thermal ALD of CuAl on Al/Cu-terminated η2-CuAl(001) (axes b < c < a) from [CuI]3, then AlH(CH3)2, doses: 10 Pa for 2 s then 100 Pa for 10 s, with 5 s purges; a mean-field microkinetic model on rev-vdW-DF2 (worse than guessing on published processes) (remark: this model missed its lab check; growth may be false or begin too cold, as the functionals may put it too far downhill; growth from the precursor alone may be false; unlimited, CVD-like growth from an endless supply of gas, off the film's composition; the co-reactant alone keeps depositing its own metal); net Al deposition per ALD cycle at 300 °C: 860000 atoms/nm²; net Cu deposition per ALD cycle at 300 °C: 12000 atoms/nm²; net Al deposition per ALD cycle at 400 °C: 4.4e+06 atoms/nm²; net Cu deposition per ALD cycle at 400 °C: 120000 atoms/nm²
thermal ALD of Ni2Al3 on Al-terminated Ni2Al3(10-11) from Ni(iPr-amd)2, then AlH3(N(CH3)3), doses: 10 Pa for 2 s then 100 Pa for 10 s, with 5 s purges, iPr-amd: N,N'-diisopropylacetamidinate; a mean-field microkinetic model on RPBE//rev-vdW-DF2 (worse than guessing on published processes) (remark: this model missed its lab check; the precursor already loosens a ligand as it lands; the model has no sink for the precursor's carbon, so any that stays limits growth; saturation is unsure, as dense layers rebuild the surface; the cycles deposit an excess of the co-reactant's metal, with solid AlN favoured; the co-reactant alone keeps depositing its own metal); net Al deposition per ALD cycle at 400 °C: 3.1 atoms/nm²; net Ni deposition per ALD cycle at 400 °C: 0.00 atoms/nm²
thermal ALD of CuAl2 on Al/Cu-terminated θ-CuAl2(101) from [Cu(Me-amd)]2, then Al(N(CH3)2)3, then H2, doses: 10 Pa for 2 s then 100 Pa for 10 s then 100 Pa for 10 s, with 5 s purges, Me-amd: N,N'-dimethylacetamidinate; a mean-field microkinetic model on optB88-vdW//rev-vdW-DF2 (worse than guessing on published processes) (remark: this model missed its lab check; growth from the precursor alone may be false; the precursor already loosens a ligand as it lands; the model has no sink for the precursor's carbon, so any that stays limits growth; saturation is unsure, as dense layers rebuild the surface; no growth of CuAl2, with solid C favoured; that may be false, as this functional puts deposition too far uphill; a gap in growth may be false, as a full layer can jam in the model); net Al deposition per ALD cycle at 200 °C: 0.00 atoms/nm²; net Cu deposition per ALD cycle at 200 °C: 0.028 atoms/nm²
thermal ALD of RuAl on Al/Ru-terminated RuAl(110) from Ru(C6H6)(chd), then Al(CH3)3, doses: 10 Pa for 2 s then 100 Pa for 10 s, with 5 s purges, chd: 1,3-cyclohexadiene; a mean-field microkinetic model on RPBE//rev-vdW-DF2 (worse than guessing on published processes) (remark: this model missed its lab check; the model has no sink for the precursor's carbon, so any that stays limits growth; no growth of RuAl, with solid C favoured; that may be false, as this functional puts deposition too far uphill); net Al deposition per ALD cycle at 400 °C: 0.00 atoms/nm²; net Ru deposition per ALD cycle at 400 °C: 0.00 atoms/nm²
thermal ALD of Al3Sc on Al/Sc-terminated Al3Sc(111) from Sc(Me-amd)3, then AlH3(N(CH3)3), doses: 10 Pa for 2 s then 100 Pa for 10 s, with 5 s purges, Me-amd: N,N'-dimethylacetamidinate; a mean-field microkinetic model on r2SCAN+rVV10//rev-vdW-DF2 (worse than guessing on published processes) (remark: this model missed its lab check; the precursor already loosens a ligand as it lands; the model has no sink for the precursor's carbon, so any that stays limits growth; saturation is unsure, as dense layers rebuild the surface; the cycles deposit an excess of the co-reactant's metal, with solid AlN favoured; the co-reactant alone keeps depositing its own metal); net Al deposition per ALD cycle at 100 °C: 60000 atoms/nm²
thermal ALD of NiAl on Al/Ni-terminated NiAl(110) from Ni(iPr-amd)2, then AlH3(N(CH3)3), doses: 10 Pa for 2 s then 100 Pa for 10 s, with 5 s purges, iPr-amd: N,N'-diisopropylacetamidinate; a mean-field microkinetic model on rev-vdW-DF2 (worse than guessing on published processes) (remark: this model missed its lab check; the precursor already loosens a ligand as it lands; the model has no sink for the precursor's carbon, so any that stays limits growth; the cycles deposit an excess of the co-reactant's metal, off the film's composition, with solid AlN favoured; the co-reactant alone keeps depositing its own metal); net Al deposition per ALD cycle at 200 °C: 1.3e+07 atoms/nm²; net Ni deposition per ALD cycle at 200 °C: 1.4 atoms/nm²
thermal ALD of ZrAl3 on Al-terminated D023-ZrAl3(110) from Zr(N(CH3)2)4, then Al(CH3CH(CH2)CH3)3, doses: 10 Pa for 2 s then 100 Pa for 10 s, with 5 s purges; a mean-field microkinetic model on r2SCAN+rVV10//rev-vdW-DF2 (worse than guessing on published processes) (remark: this model missed its lab check; growth from the precursor alone may be false; the model has no sink for the precursor's carbon, so any that stays limits growth; saturation is unsure, as dense layers rebuild the surface; no growth of ZrAl3, with solid AlN favoured; that may be false, as this functional puts deposition too far uphill; the co-reactant alone keeps depositing its own metal); net Al deposition per ALD cycle at 100 °C: 0.00 atoms/nm²; net Zr deposition per ALD cycle at 100 °C: 0.00 atoms/nm²
thermal ALD, film: Al$_3$Ti, starting surface: Al$_3$Ti(110), Al-terminated, pulse sequence: Ti(CH$_3$)Cl$_3$, Al(CH$_3$)$_3$, doses: 10 Pa for 2 s then 100 Pa for 10 s, with 5 s purges; a mean-field microkinetic model on r2SCAN+rVV10//rev-vdW-DF2 (worse than guessing on published processes) (remark: this model missed its lab check; growth from the precursor alone may be false; the model has no sink for the precursor's carbon, so any that stays limits growth; saturation is unsure, as dense layers rebuild the surface; no growth of Al3Ti, with solid TiC favoured; that may be false, as this functional puts deposition too far uphill); net Al deposition per ALD cycle at 100 °C: 0.00 atoms/nm²; net Ti deposition per ALD cycle at 100 °C: 0.012 atoms/nm²